Calculated properties

| crystal | symmetry | case | method | remark | result |
|---|---|---|---|---|---|
| an interstitial N2 molecule in amorphous In-Ga-Zn oxide (In:Ga:Zn = 2:1:1) | - | charge 0, as an N2 molecule, with N bonded to In at 2.51 Å, and N bonded to Zn at 2.38 Å, In at 2.62 Å | r2SCAN meta-GGA | a learned potential made the glass | bond distance R_N–N 1.097 Å; highest harmonic wavenumber of the defect with the host atoms frozen 2344 1/cm; mean Bader atomic charge QB of the specified N atoms -0.06 e |
| interstitial O near the interface of amorphous HfO2 on amorphous InGa3Zn2O8 | - | 6.3 Å into the amorphous InGa3Zn2O8 from interface 1, bonded to 1 Ga + 1 O at charge +1, bonded to 1 Ga + 1 In + 2 Zn at charge -2, Fermi level at the VBM of amorphous InGa3Zn2O8, against O2 molecules | HSE06 hybrid DFT | one site in one model; not converged with the cell's size; not checked against measurements | E_form(q = -2) 4.98 eV |
| CdTe (space group F-43m) doped with 4.5×10²⁰ cm⁻³ Cl occupying 3.12% of the Te sublattice | - | neutral dopants in a periodic supercell, lattice constants fixed at the undoped r2SCAN+rVV10 values, without SOC | TASK on r2SCAN geometries | the same calculation in HSE06 missed its lab check | calculated doped-minus-undoped band gap difference using the host-like band edges -0.089 eV |
| Ir(acac) adsorbed on Ir(100) | - | acac: acetylacetonate | RPBE//rev-vdW-DF2 | the same calculation in rev-vdW-DF2 missed its lab check | formation energy ΔEf with respect to solid iridium and gaseous CH4, H2O and H2 6.78 eV |
| α-quartz SiO2(10-10) with 7.6 vicinal silanols per nm² | - | ordered monolayer of the aminosilane C16H37NSi (O-H* + R-SiMe2(NMe2) → O-SiMe2R* + HNMe2, R = dodecyl), 2.55 molecules/nm², 2 per cell | rev-vdW-DF2 | this kind of calculation missed its lab check; such changes were mostly too negative | change in work function after coating, taken as the vacuum-level step with band bending neglected -1.13 eV |
| interstitial H near the a-Al2O3/a-Si3N4 interface | - | d = 4.0 Å from interface 2 into a-Si3N4, bonding: 1 N (q = +1), 1 N (q = -1) | HSE06 hybrid DFT | one site in one model; the H stays a proton, with its electrons on the stack's own atoms; this method missed its lab check | spacing of the (q/q−1) and (q+1/q) charge transition levels, U_eff = ε(q/q−1) − ε(q+1/q), at q = 0 -4.76 eV |
| Co | Fm-3m | Ar–vacancy complex, spin-polarized ferromagnetic, Ar occupying a vacancy with 12 nearest Co, vacancy formation energy added, Ar drawn from gaseous Ar | RPBE | not checked against measurements | solution energy E_sol excluding zero-point energy 7.77 eV; dissolution energy including zero-point vibrational energy 7.79 eV |
| amorphous Ga-Zn oxide (Ga:Zn = 1:1) | - | O atom (bonded to 2 Ga and 1 Zn; 3.60 Å from the defect) at an O vacancy (charge 0; the missing O was bonded to 1 Ga and 2 Zn; nearest metals Ga at 1.5 Å, Zn at 1.8 Å, Zn at 2.1 Å, Ga at 2.8 Å and Ga at 3.3 Å) | r2SCAN meta-GGA | such values missed their lab check; a learned potential made the glass; the sign means little, as η is near 1 | C_Q (e²qQ/h) of ¹⁷O -3.79 MHz; EFG asymmetry parameter η 0.99 |
| amorphous In-Ga oxide (In:Ga = 1:5) | - | O atom (bonded to 1 In and 2 Ga; 3.91 Å from the defect) at interstitial H (charge -1; as a hydroxyl; nearest metals Ga at 2.2 Å, Ga at 2.3 Å, In at 2.7 Å, Ga at 3.3 Å and Ga at 3.6 Å) | r2SCAN meta-GGA | such values missed their lab check; a learned potential made the glass; the structure isn't a minimum in HSE06; it may ionize in a larger cell; metals trap two of the electrons, and in HSE06 such forms are almost never as stable as charge +1 | C_Q (e²qQ/h) of ¹⁷O 5.20 MHz; EFG asymmetry parameter η 0.68 |
| monoclinic HfO2 | P21/c | Nb_Hf-H_i associate, μ_tot(q = -1) = 1 μB, μ_tot(q = -2) = 2 μB, q = -1 in a metastable atomic configuration | r2SCAN meta-GGA | the pair isn't bound at some charges; such barriers missed their lab check, and real ones can be far lower | classical thermal barrier for electron capture from the 1D configuration-coordinate model, starting charge state -1 0.02 eV; Eb (Marcus), electron capture, q = -1 0.02 eV |
| β-Si3N4 | P63/m | P on Si's site next to Ti on Si's site, charge 0, spin 1/2, about C1 symmetry, nucleus: Si with 4 N at 1.68 to 1.74 Å, 3.13 Å from the atom with the most spin | DD-PBE0 on HSE06 geometries | the isotropic part lacks core polarization | isotropic hyperfine constant a(²⁹Si) -16.9 MHz; ²⁹Si dipolar hyperfine coupling T (A∥ = a_iso + 2T) -1.24 MHz |
| HfSi2 | Cmcm | freestanding 0.83 nm thick membrane with (110) surface orientation, made, atomic layers: 14, termination: Si on both faces, as-cut spacing to next Si layer: 0.38 Å, temperature: 300 K, transport direction: [001] | RPBE on rescaled r2SCAN geometries | not checked against measurements | ballistic conductance per width G/W at -0.2 eV relative to the Fermi level 5.97 G₀/nm; ballistic conductance per width G/W at -0.1 eV relative to the Fermi level 5.49 G₀/nm; ballistic conductance per width G/W at +0.1 eV relative to the Fermi level 4.47 G₀/nm; ballistic conductance per width G/W at +0.2 eV relative to the Fermi level 4.48 G₀/nm |